First-principles data

defect chalcopyrite HgAl₂S₄, external pressure of 2 GPa / HSE06@PBE / calculated electronic band gap 3.35 eV
W2S3Se, sheet, +1% biaxial strain in its plane / PBE0@PBE / calculated electronic band gap 2.77 eV